{"formula": "zinc-blende gallium monophosphide", "case": "tin replacing phosphorus (Sn_P), N_defect = 1e20 cm^-3, charge state -1, free-carrier scattering omitted", "xc": "PBEsol (partly with r2SCAN force constants) + T-matrix and Boltzmann transport", "remark": "the same calculation in r2SCAN missed its lab check on dopants that give free carriers; the defect's scattering is probably a little low", "lattice thermal conductivity at 300 K (with only the defect's force-constant change) [W/(m K)]": 59.9}
{"formula": "P substituting for one Ti atom 4.6 Å beneath the Si/Ti-terminated (131) surface of C54 TiSi2", "case": "axes chosen so that a < b < c", "xc": "RPBE on rescaled rev-vdW-DF2 geometries", "remark": "the same calculation in rev-vdW-DF2 missed its lab check on pure metals", "substitution energy (P taken from gaseous PH3 minus 3/2 H2, Ti returned to solid Ti) [eV]": 3.73}
{"formula": "transfer of one hydrogen atom from a ligand of adsorbed Rh(acac)3 onto the Rh(211) surface to leave adsorbed Rh(CH3C(O)CHC(CH2)O)(acac)2", "case": "acac: acetylacetonate", "xc": "optB88-vdW//rev-vdW-DF2", "remark": "this method puts whole depositions too far uphill", "reaction energy (each species adsorbed separately) [eV]": -1.65}
{"formula": "vapor-phase elimination of atomic Cl from RhClBr2 to give RhBr2", "xc": "CCSD(T)//ωB97X-D3(BJ)", "remark": "not checked against measurements; a ground state's spin is unsure", "bond dissociation energy at 0 K [eV]": 2.27}
{"formula": "hydrogen interstitial defect in a-In-Ga-O, In/Ga = 2/1", "xc": "HSE06 (relaxed in HSE06)", "remark": "a learned potential made the glass; not checked against measurements; the RPA puts such levels lower in energy; some of its traps are shallow in r2SCAN, and may ionise in a larger cell", "standard deviation over sites of the transition level (+1/-1) [eV]": 0.24, "standard deviation over sites of the transition level (+1/-1, after any downhill hop at each charge) [eV]": 0.23}
{"formula": "interstitial H in amorphous In-Ga-Zn oxide (In:Ga:Zn = 2:1:1)", "xc": "DD-PBE0", "remark": "a learned potential made the glass; not checked against measurements", "standard deviation over samples of the transition level (+1/-1, between each charge's most stable site, counting only the hydride at -1) [eV]": 0.12}
{"formula": "gaseous SiMeI", "case": "name: iodo(methyl)silicon", "xc": "CCSD(T)//ωB97X-D3(BJ)", "remark": "not checked against measurements", "vertical ionization energy [eV]": 8.66, "adiabatic ionization energy [eV]": 8.31, "vertical electron affinity [eV]": 0.98, "adiabatic electron affinity [eV]": 1.20, "anion vertical detachment energy [eV]": 1.29}
{"formula": "amorphous organosilicate dielectric (SiCOH) with a CH2 bridge fraction of 0.25 (model composition Si32C16O48H32)", "case": "one CH4 molecule, in the transition state at the diffusion bottleneck of one model cell, within a ring of 8 silicon, 2 carbon and 6 oxygen atoms, centred 1.49 Å from the nearest atom of the undistorted glass, with a closest contact of 2.07 Å between H and H", "xc": "r2SCAN+rVV10", "remark": "the glass is a bond-switching model", "harmonic wavenumber of the guest with the glass held still (7th highest mode) [cm-1]": 1350, "harmonic wavenumber of the guest with the glass held still (8th highest mode) [cm-1]": 1320, "harmonic wavenumber of the guest with the glass held still (9th highest mode) [cm-1]": 1310, "harmonic wavenumber of the guest with the glass held still (10th highest mode) [cm-1]": 380, "harmonic wavenumber of the guest with the glass held still (11th highest mode) [cm-1]": 350, "harmonic wavenumber of the guest with the glass held still (12th highest mode) [cm-1]": 280}
{"formula": "TiN (100), bare", "case": "reaction MoO2Br2 → MoO2Br2* (between the inhibitors) at a full inhibitor layer of aniline (bound by aniline → C6H6N* + ½ H2; 4.5 per nm²), cell footprint 1.78 nm², gas pressure set to 10 Pa", "xc": "transition-state theory on r2SCAN+rVV10", "remark": "not checked against measurements; from a constrained structure, not a true saddle; its electronic state is in doubt; the top may be a constrained point on the way into the layer; with estimated vibrations", "Arrhenius activation energy of the reaction from the adsorbed state (400 °C) [eV]": 0.90, "log10 of the prefactor of the reaction from the adsorbed state in s⁻¹ (400 °C)": 12.2, "log10 of the rate constant of the reaction from the adsorbed state in s⁻¹ (400 °C)": 5.4}
{"formula": "a-Si3N4 with an areal density of 4.3 per nm² for NH2 and 4.3 per nm² for NH", "case": "reaction [C5HF6O2]* + HfCl4 → Cl* + [C5HF6O2]HfCl3 at a full inhibitor layer of hexafluoroacetylacetone (enol) (bound by Hhfac + NH2* → C5HO2F6* + NH3; 1.7 per nm²), cell footprint 1.16 nm², gas pressure set to 10 Pa", "xc": "transition-state theory on optB88-vdW//r2SCAN+rVV10", "remark": "not checked against measurements; its edge-sharing tetrahedra may be unusually reactive; one patch of a glass that a learned potential made; the slab has a lower form; with estimated vibrations", "log10 of the rate constant of the reaction from the adsorbed state in s⁻¹ (250 °C)": -2.0}
{"formula": "diamond cubic elemental silicon", "sg": "Fd-3m", "case": "substitutional tantalum impurity (Ta_Si), defect density 1e20 cm-3, -1 charge state, 2 unpaired spins, 300 K, BTE-RTA, electron-phonon scattering not included", "xc": "r2SCAN + T-matrix and Boltzmann transport", "remark": "this method missed its lab check on dopants that give free carriers; leaves out scattering by the defect's spin or reorientation", "phonon frequency (below which 50% of the heat is carried) [THz]": 3.1, "phonon mean free path (below which 50% of the heat is carried) [nm]": 91}
{"formula": "CH2CHCH2 on the (110) surface of molybdenum", "xc": "r2SCAN+rVV10//rev-vdW-DF2", "remark": "the same calculation in rev-vdW-DF2 missed its lab check", "formation energy (against CH4(g) and H2(g)) [eV]": 1.22}
{"formula": "wurtzite gallium mononitride", "case": "nitrogen self-interstitial (N_i), charge state +1, Cs symmetry", "xc": "HSE06 at r2SCAN's lattice", "bond length N-N (at the defect) [Å]": 1.256}
{"formula": "clean RuAl(110) slab", "case": "Ti atom (bonded to 4 Cl, and to Ru of the surface) of intact adsorbed TiCl4, at a coverage of 1.00/nm²", "xc": "r2SCAN ΔSCF on r2SCAN+rVV10 geometries", "remark": "its lab check passed, but had no case like this; partly dissociated, with a bond stretched by over 18%; its calibration, in a metal, may not carry over; at best metastable, as a reacted form is lower; less sure for a transition metal in a compound", "core-level Ti 2p3/2 binding energy (from the Fermi level, calibrated to one measured line) [eV]": 454.72}
{"formula": "amorphous InGaZnO_x (In/Ga/Zn molar ratio 1/4/1)", "case": "O atom (bonded to 1 In and 2 Ga at 1.84 to 2.46 Å), melt-quench model no. 1, without defects", "xc": "r2SCAN with semicore states", "remark": "such values missed their lab check; a learned potential made the glass", "quadrupole coupling C_Q of ¹⁷O [MHz]": -3.49}
{"formula": "wurtzite indium mononitride", "sg": "P6_3mc", "case": "tin replacing indium (Sn_In), N_defect = 1e20 cm^-3, charge state +1, free-carrier scattering omitted", "xc": "HSE06 (partly with r2SCAN force constants) + T-matrix and Boltzmann transport", "remark": "the same calculation in r2SCAN missed its lab check on dopants that give free carriers", "mean phonon-defect scattering rate from the mass change alone (0.5 THz) [ns⁻¹]": 2.1e-05, "mean phonon-defect scattering rate from the mass change alone (1 THz) [ns⁻¹]": 0.00035, "mean phonon-defect scattering rate from the mass change alone (1.5 THz) [ns⁻¹]": 0.0020, "mean phonon-defect scattering rate from the mass change alone (2 THz) [ns⁻¹]": 0.0078, "mean phonon-defect scattering rate from the mass change alone (3 THz) [ns⁻¹]": 0.11, "mean phonon-defect scattering rate from the mass change alone (4 THz) [ns⁻¹]": 0.13}
{"formula": "LaYbO3 (lanthanum ytterbium oxide)", "sg": "Pnma", "xc": "HSE06 on r2SCAN+rVV10 geometries", "remark": "4f levels left out", "calculated band gap [eV]": 6.54}
{"formula": "clean monoclinic ZrO2(-111) slab", "case": "C atom (bonded to 2 C and N) of intact adsorbed aniline, at a coverage of 0.75/nm²", "xc": "r2SCAN ΔSCF on r2SCAN+rVV10 geometries", "remark": "not checked against measurements", "core-level C 1s binding-energy shift (relative to C bonded to N and 2 C in gaseous aniline) [eV]": -0.11, "initial-state part of the C 1s shift (relative to C bonded to N and 2 C in gaseous aniline) [eV]": 1.20, "final-state (screening) part of the C 1s shift (relative to C bonded to N and 2 C in gaseous aniline) [eV]": -1.31}
{"formula": "amorphous In-Ga-Zn oxide (In:Ga:Zn = 3:1:1)", "case": "O atom (neighbours Zn at 1.96 Å (which has 4 O), Zn at 2.06 Å (5 O), In at 2.08 Å (5 O), Zn at 2.14 Å (4 O)), defect-free, quenched sample 4, 1 eV broadening, energy scale calibrated to ZnO's measured peak", "xc": "r2SCAN with a full core hole", "remark": "not checked against measurements; a learned potential made the glass", "peak cross-section of the O K-edge absorption (1st of 4 peaks) [Mb]": 0.86, "peak cross-section of the O K-edge absorption (2nd of 4 peaks) [Mb]": 0.77, "peak cross-section of the O K-edge absorption (3rd of 4 peaks) [Mb]": 0.54, "peak cross-section of the O K-edge absorption (4th of 4 peaks) [Mb]": 0.42}
{"formula": "bare Ru(0001) surface", "case": "reaction [C4H9S]* + Ru(dmbd)(CO)3 → [C4H9S]Ru(dmbd)(CO)2* + CO (Ru(dmbd)(CO)3 = tricarbonyl(2,3-dimethylbutadiene)ruthenium) at a full inhibitor layer of butanethiol (bound by BuSH → C4H9S* + ½ H2; 5.7 per nm²), lateral cell area: 1.57 nm²", "xc": "optB88-vdW//r2SCAN+rVV10", "remark": "not checked against measurements; from a constrained structure, not a true saddle", "transition-state energy (relative to the separated reactants) [eV]": 5.91, "activation barrier (from the adsorbed state) [eV]": 6.54}
{"formula": "electron ionization of gaseous SnCl3(NCO) with neutral loss of SnCl3 to leave NCO⁺ and 2 free electrons", "xc": "PBE0-D3(BJ)//ωB97X-D3(BJ)", "remark": "not checked against measurements", "thermochemical threshold energy at 0 K [eV]": 15.12}
{"formula": "gas-phase dissociative ionization e⁻ + Ta(OEt)2 → Ta(OEt) + OEt⁺ (rearranged) + 2 e⁻", "xc": "PBE0-D3(BJ)//ωB97X-D3(BJ)", "remark": "not checked against measurements; a ground state's spin is unsure", "thermochemical threshold energy at 0 K [eV]": 11.62}
{"formula": "fivefold-coordinated site on the α-AlF3 (01-12) surface", "case": "reaction Al* + 3 F* + N2H4(g) → Al vacancy + AlF3(N2H4)(g) at a top Al atom (originally bonded to 5 F), lateral cell area of 1.92 nm²", "xc": "HSE06-D3(BJ)//r2SCAN+rVV10", "remark": "not checked against measurements", "overall reaction energy per atom removed [eV]": 3.43}
{"formula": "monoclinic (P21/c) HfO2 with Zr on 25% of the cation sites, with the dopants filling adjacent cation planes in turn, normal to the polar phase's b axis", "case": "stress-free, Hf24Zr8O64 cell", "xc": "r2SCAN+rVV10", "remark": "not checked against measurements", "Hill bulk modulus [GPa]": 186, "Hill shear modulus [GPa]": 102}
{"formula": "regular Si-Si bond with added NH near the interface of SiO2 on Si(001) (model 3)", "case": "1.6 Å from interface 1 on the Si side", "xc": "HISS", "remark": "one site in one model; a lower structure may be missing; not checked against measurements", "binding energy (positive if bound) relative to a free NH radical (charge 0 before and after) [eV]": 4.74, "binding energy (positive if bound) relative to a free NH radical (Fermi level at the VBM of Si) [eV]": 4.74, "binding energy (positive if bound) relative to a free NH radical (Fermi level at mid-gap of Si) [eV]": 4.74, "binding energy (positive if bound) relative to a free NH radical (Fermi level at the CBM of Si) [eV]": 4.74}
{"formula": "initially bare Cu(111), after adsorbing 13.7 O per nm²", "case": "reaction 1/2 O2(g) → O(surface), 0.66 nm² cell", "xc": "r2SCAN+rVV10", "remark": "this method missed its lab check; a rebuilt layer, which a real surface needn't reach", "mean reaction energy (from zero up to this coverage) [eV]": -1.61, "mean reaction energy (from 9.1 per nm² up to this coverage) [eV]": -1.43}
{"formula": "Al2 La1", "sg": "Fd-3m", "case": "lanthanum vacancy (V_La)", "xc": "RPBE", "remark": "the same calculation in r2SCAN missed its lab check on diffusion in compounds", "effective formation energy (stoichiometric crystal at 300 °C) [eV]": 1.25}
{"formula": "fluorinated α-Al2O3(0001), with 15.3 bridging F per nm²", "case": "recoil ejection of F from the surface, outermost F atom with 2 F-Al bonds to the surface, recoil along the outward surface normal, 1.37 nm² cell, 0 K", "xc": "PBEsol on r2SCAN geometries", "remark": "not checked against measurements", "frozen-atom removal energy (to take neutral F far away with every atom frozen) [eV]": 7.97}
{"formula": "HfZrO4 (hafnium zirconate)", "sg": "Cmmm", "case": "tantalum interstitial defect (Ta_i)", "xc": "DFT (r2SCAN)", "Bader charge of the Ta atom (defect charge +5) [e]": 2.96, "Bader charge of the Ta atom (defect charge +3) [e]": 2.33, "Bader charge of the Ta atom (defect charge +2) [e]": 1.95, "Bader charge of the Ta atom (defect charge +1) [e]": 1.61, "Bader charge of the Ta atom (defect charge 0) [e]": 1.29, "Bader charge of the Ta atom (defect charge -1) [e]": 1.05}
{"formula": "amorphous In-Zn-O with In:Zn = 1:5", "case": "H atom (neighbours Zn at 1.64 Å (which has 4 O), Zn at 1.66 Å (3 O); nearest O at 2.38 and 2.42 Å) at interstitial H (charge -1; as H on metal; nearest metals Zn at 1.6 Å, Zn at 1.7 Å, Zn at 2.7 Å, Zn at 2.7 Å and Zn at 2.8 Å)", "xc": "HSE06 on r2SCAN geometries", "remark": "such values missed their lab check, which had only other elements; a learned potential made the glass; usually not the lowest form at this charge; the sign means little, as η is near 1", "quadrupole coupling C_Q of ²H [MHz]": 0.048, "field-gradient asymmetry η": 0.98}
{"formula": "fluorinated β-Ga2O3(010), with 11.6 F per nm²", "case": "reaction Ga* + 3 F* + 2 N2H4(g) → Ga vacancy + GaF3(N2H4)2(g) at a top Ga atom (originally bonded to 3 F and 2 O), 1.37 nm² cell", "xc": "HSE06-D3(BJ)//r2SCAN+rVV10", "remark": "not checked against measurements; the surface is metastable, as it has a lower form", "overall reaction energy per atom removed [eV]": 1.71}
{"formula": "Ge(100)-(2×1) with coadsorbed OH and H (one pair per dimer, all OH along one edge of the dimer row)", "case": "band of the bend of OH bonded to Ge (mixed with the rock of CH3 bonded to C; the higher in wavenumber of 2 such; one mode per cell) at the reacting site after the step O-H* + Hf(NEtMe)4 → O-Hf(NEtMe)3* + HNEtMe, lateral cell size 1.3 nm²", "xc": "r2SCAN+rVV10", "remark": "not checked against measurements; this method's intensities are noisy on Si and Ge, and weak ones by twofold or more; the product may have lower forms", "infrared intensity (per cell, field normal to the surface) [km/mol]": 11}